We ran MACE-MPA-0 (machine-learned potential) on LaPd6Bi [P4/mmm] and found that its shear modulus (Hill average) is 36.72 GPa, its Young's modulus (Hill average) is 99.81 GPa, its elastic constant C11 is 162.0 GPa, its elastic constant C12 is 93.55 GPa, its elastic constant C13 is 98.04 GPa and its elastic constant C33 is 158.8 GPa. We ran PET-OMAD-S+D3(BJ) (machine-learned potential) on RbKHfCl6 [I-4] and found that its shear modulus (Hill average) is 7.29 GPa, its Young's modulus (Hill average) is 19.33 GPa, its elastic constant C11 is 33.64 GPa, its elastic constant C12 is 7.71 GPa, its elastic constant C13 is 15.07 GPa and its elastic constant C33 is 24.07 GPa. We ran SevenNet-0 (machine-learned potential) on Nb6GaPb [Pm-3] and found that its shear modulus (Hill average) is 47.97 GPa, its Young's modulus (Hill average) is 131.6 GPa, its elastic constant C11 is 253.1 GPa, its elastic constant C12 is 130.0 GPa, its elastic constant C44 is 40.57 GPa and its Poisson's ratio (Hill average) is 0.372. We ran MACE-MPA-0 (machine-learned potential) on BaZn2Bi2 [I4/mmm] and found that its shear modulus (Hill average) is 10.92 GPa, its Young's modulus (Hill average) is 29.88 GPa, its elastic constant C11 is 42.85 GPa, its elastic constant C12 is 33.10 GPa, its elastic constant C13 is 33.72 GPa and its elastic constant C33 is 56.28 GPa. When Hg2NCl [P63/mmc] is calculated with PET-MAD-S 1.6 (machine-learned potential), the shear modulus (Hill average) is 10.20 GPa, the Young's modulus (Hill average) is 28.87 GPa, the elastic constant C11 is 71.77 GPa, the elastic constant C12 is 50.70 GPa, the elastic constant C13 is 44.24 GPa and the elastic constant C33 is 90.82 GPa. We ran MACE-MPA-0 (machine-learned potential) on PNi2GaO6 [R3] and found that its shear modulus (Hill average) is 85.92 GPa, its Young's modulus (Hill average) is 225.4 GPa, its elastic constant C11 is 393.0 GPa, its elastic constant C12 is 174.3 GPa, its elastic constant C13 is 101.7 GPa and its elastic constant C33 is 292.6 GPa. When Ni7Al2 [P-3m1] is calculated with EAM (force field), the shear modulus (Hill average) is 29.80 GPa, the Young's modulus (Hill average) is 82.34 GPa, the elastic constant C11 is 204.1 GPa, the elastic constant C12 is 86.60 GPa, the elastic constant C13 is 59.97 GPa and the elastic constant C33 is 221.1 GPa. When Al4RuCo4Ni [P4/mmm] is calculated with PET-OMat-S (machine-learned potential), the shear modulus (Hill average) is 94.43 GPa, the Young's modulus (Hill average) is 240.5 GPa, the elastic constant C11 is 243.9 GPa, the elastic constant C12 is 139.8 GPa, the elastic constant C13 is 137.7 GPa and the elastic constant C33 is 274.0 GPa. We ran PET-OMAD-S (machine-learned potential) on ZrTi5AlP2 [Amm2] and found that its shear modulus (Hill average) is 51.84 GPa, its Young's modulus (Hill average) is 137.1 GPa, its Poisson's ratio (Hill average) is 0.322, its longitudinal speed of sound in a polycrystal is 6.378 km/s, its transverse speed of sound in a polycrystal is 3.266 km/s and its elastic Debye temperature is 432.9 K. When HfSiC2 [P3m1] is calculated with PET-OMat-S (machine-learned potential), the shear modulus (Hill average) is 41.15 GPa, the Young's modulus (Hill average) is 113.6 GPa, the elastic constant C11 is 264.0 GPa, the elastic constant C12 is 86.69 GPa, the elastic constant C13 is 109.4 GPa and the elastic constant C33 is 289.2 GPa. We ran PET-OMat-S (machine-learned potential) on Ba4PtNi [C2/m] and found that its shear modulus (Hill average) is 6.82 GPa, its Young's modulus (Hill average) is 17.25 GPa, its Poisson's ratio (Hill average) is 0.265, its longitudinal speed of sound in a polycrystal is 2.081 km/s, its transverse speed of sound in a polycrystal is 1.178 km/s and its elastic Debye temperature is 109.5 K. When Ba2TcO4 [I4/mmm] is calculated with MACE-MPA-0 (machine-learned potential), the shear modulus (Hill average) is 42.12 GPa, the Young's modulus (Hill average) is 109.0 GPa, the elastic constant C11 is 137.8 GPa, the elastic constant C12 is 61.11 GPa, the elastic constant C13 is 57.49 GPa and the elastic constant C33 is 168.2 GPa.